Computed values

Crystal & Space group & System & Theory & Remark & Result \\
\hline
S4 Ta2 Zn1 & P-3m1, trigonal & free-standing 2D crystal, layer number N = 1 & DFT-LDA & - & ionization potential (IP) 5.64 eV \\
Nb1 S4 Sn1 & P2/m, monoclinic & - & PBE+D3(BJ) & - & density of states N(E) averaged over approximately EF ± 0.2 eV 0.446 states/eV per atom; Voigt–Reuss–Hill shear modulus 26.30 GPa; modulus of elasticity (Hill average) 64.36 GPa \\
MnP-type platinum silicide & - & (100) surface, 8.4 Å slab & DFT-LDA & doubtful: it includes the strain energy of another functional's geometry & E_surf 1.88 J/m² \\
Ag1 Cl6 Mo1 Rb2 & Fm-3m, cubic & neutral molybdenum on the chlorine site, supercell size: 30 atoms & vdW-DF-C09 & doubtful & total spin magnetic moment of the cell 8 μ_B; maximum local spin moment 2.546 μ_B \\
Al3 As1 In5 P1 Sb6 & Pm, monoclinic & - & PET-OMat-S (machine-learned potential) & - & longitudinal sound speed in the polycrystalline material 3.907 km s⁻¹; transverse acoustic velocity vT in polycrystalline form 2.169 km s⁻¹; Debye temperature from elastic constants 227.3 K \\
S3 Se1 W2 & P3m1, trigonal & neutral tungsten vacancy (next to 6 S), supercell size: 24 atoms & DFT (PBE) & - & calculated E_gap (HOMO-LUMO) 0.000 eV \\
As3 Ga4 Sb1 & P-43m, cubic & - & DFT (PBE) & - & Voigt–Reuss–Hill shear modulus 35.16 GPa; modulus of elasticity (Hill average) 86.96 GPa; E_mix (ref. GaSb and GaAs, both F-43m) 24.55 meV/atom; Poisson's ratio from the Hill-averaged bulk and shear moduli 0.237; Vickers hardness HV from an empirical formula 5.309 GPa; longitudinal sound speed in the polycrystalline material 4.455 km s⁻¹ \\
Cd1 Mg2 O4 Zn1 & Pmm2, orthorhombic & boron dopant on a zinc site, 1-in-4 replacement & PET-OMat-S+D3(BJ) (machine-learned potential) & - & substitution energy 0.28 eV \\
HgCd & R-3m & (11-20) surface, 10.6 Å film & DFT (PBEsol) & - & density of states N(E) averaged over approximately EF ± 0.2 eV 0.377 states/eV per atom \\
O7 Sc2 Si1 Ti1 & Cm, monoclinic & (010) surface, 4.3 Å slab & HSE03 & - & ionization potential (IP) 6.15 eV \\
Nb1 Si4 Ti2 Zr1 & Pm, monoclinic & - & r2SCAN meta-GGA & - & density of states N(E) averaged over approximately EF ± 0.4 eV 0.402 states/eV per atom \\
ScZn3 & P63/mmc & (0001) surface, 6.5 Å film & DFT (PBE) & doubtful & density of states N(E) averaged over approximately EF ± 0.2 eV 0.302 states/eV per atom \\
Ir1 Si2 Ti1 & P2₁/m, monoclinic & (010) surface, 4.0 Å slab & DFT (PBEsol) & - & calculated band gap Eg 0.00 eV \\
Ru1 Si3 W2 Zr3 & Amm2, orthorhombic & - & PET-OMat-S (machine-learned potential) & - & average volume per atom 16.6 Å³ per atom \\
Pt2Si & I4/mmm & (101) surface, 9.9 Å film & DFT (PBEsol) & doubtful: it includes the strain energy of another functional's geometry & E_surf 1.49 J/m² \\
C5 Ta4 Zr1 & R-3m, rhombohedral & neutral zirconium vacancy, supercell size: 40 atoms & DFT (PBEsol) & - & density of states N(E) averaged over approximately EF ± 0.4 eV 0.288 states/eV per atom \\
Nb2Mo3 & C2/m & (100) surface, 13.0 Å film & rev-vdW-DF2 & - & workfunction 3.83 eV \\
Hf1 N4 Si1 Zr1 & I2₁2₁2₁, orthorhombic & - & MACE-MPA-0 (machine-learned potential) & - & Debye temperature from elastic constants 469.5 K \\
C3 Ta2 V1 & Immm, orthorhombic & (100) surface, 9.2 Å slab & DFT (PBEsol) & - & E_surf 3.52 J/m² \\
Ag2 O4 Sn1 Zn1 & C2/m, monoclinic & - & DFT (PBE) & - & Debye temperature from elastic constants 300.2 K \\
Al1 N2 Sc1 & P4/mmm, tetragonal & neutral nitrogen vacancy (next to 2 Al and 4 Sc), 32-atom simulation cell, with respect to the elemental phases & MACE-MPA-0+D3(BJ) (machine-learned potential) & - & formation enthalpy 2.90 eV \\
Br2 Li4 Se2 Sr1 & P4/mmm, tetragonal & tellurium dopant on a selenium site, 1-in-8 replacement & DFT-LDA & doubtful: it includes the strain energy of another functional's geometry & substitution energy 1.05 eV \\
C1 O2 Si2 & - & free-standing 2D crystal & DFT (PBE) & - & EA 4.38 eV \\
SnGe3 & P3m1 & - & DFT (PBEsol) & - & a 4.168 angstrom; lattice constant c 13.67 angstrom \\